| Compound | Space group | System | Functional | Result |
|---|---|---|---|---|
| NaYSn | P63/mmc | - | r²SCAN | net magnetic moment μ 0.0 μB per atom |
| nickelous bromide | R-3m | - | constrained RPA (on PBEsol's bands without spin) | Hubbard parameter U of the frontier d bands in the constrained random-phase approximation 2.0 eV; intra-atomic exchange parameter J_cRPA for the frontier d states 0.34 eV; correlation strength U/W of the frontier d bands from constrained RPA 2.45; energy needed to transfer an electron from one ion to another, normalized by its orbitals' broadening from hopping 3.31 |
| Co2 H6 Li1 Mg1 | P4/mmm | non-spin-polarized | r²SCAN | average volume per atom 7 Å^3/atom |
| Li2MgTiO4 | P4/nmm | - | PBE | net magnetic moment μ 0.0 μB per atom |
| SrTa2O6 | P63/mcm | - | DD-r2SCANH with spin-orbit coupling | energy by which the lowest direct gap exceeds the band gap with the DD-r2SCANH functional 0.04 eV |
| Ca2 Fe1 Hg2 O5 | R3m | - | r2SCAN+U | average volume per atom 16 Å^3/atom |
| Zr2Te3Cl4 | P1 | - | r2SCAN+rVV10 | calculated density 4.25 g/cm3; decomposition energy ΔE_d (compound minus competing phases) 101 meV per atom; cohesion energy 4.22 eV atom⁻¹ |
| Cu2 Si2 Sr1 | I4/mmm | - | r²SCAN | calculated density 5.21 g/cm3; cohesion energy 4.16 eV atom⁻¹; N(E_F) 0.307 per eV per atom |
| Br1 K2 La1 S4 | I-42d | - | r²SCAN | calculated density 2.94 g/cm3; cohesion energy 3.89 eV atom⁻¹ |
| KTi2F7 | C2 | - | r2SCAN+U | E_f -3.6 eV atom⁻¹ |
| Ga1 Hf5 Sb2 | I4/mcm | - | PBE | calculated density 12.00 g/cm3; decomposition energy ΔE_d (compound minus competing phases) -64 meV per atom; cohesion energy 5.53 eV atom⁻¹; N(E_F) 0.51 per eV per atom |
| CoZn | Pm-3m | - | r²SCAN | E_f 0.1 eV atom⁻¹ |